Computed values

At the DFT (r2SCAN) level, H₄K₂Mg [I4/mmm] shows a density of 1.29 g/cm³, an energy above competing phases of 178 meV/atom and a cohesive energy of 2.00 eV/atom.
According to DFT (PBE), L12 Pt₃Zn [Pm3̄m] has a density of 17.82 g/cm³, an energy above competing phases of 7 meV/atom, a cohesive energy of 4.75 eV/atom and a states at Fermi level of 0.99 per eV per atom.
According to r2SCAN+U, NiO₄TcZn [Imm2] has a density of 6.31 g/cm³ and an energy above competing phases of -15 meV/atom.
In experiments on LaSb (Fm-3m), the cohesive energy is 913 kJ/mol (heats of formation). At the DFT (r2SCAN) level, rock-salt LaSb [Fm-3m] shows a density of 6.12 g/cm³, a cohesive energy of 4.77 eV/atom and a states at Fermi level of 0.059 per eV per atom.
In experiments on Si2Ti (Fddd), the density is 4.043 g/cm³. At the DFT (r2SCAN) level, hexagonal C40 Si₂Ti shows a density of 4.12 g/cm³, an energy above competing phases of 39 meV/atom and a states at Fermi level of 0.39 per eV per atom.
At the r2SCAN+U level, CuFeCl6 [P2/m] shows a density of 2.89 g/cm³ and an energy above competing phases of 22 meV/atom.
At the DFT (PBE) level, ScNiSn [Pnma] shows a density of 6.71 g/cm³, an energy above competing phases of 11 meV/atom, a cohesive energy of 4.64 eV/atom and a states at Fermi level of 0.50 per eV per atom.
According to r2SCAN+U, BaCo₂O₄ [P2₁2₁2₁] has a density of 4.90 g/cm³.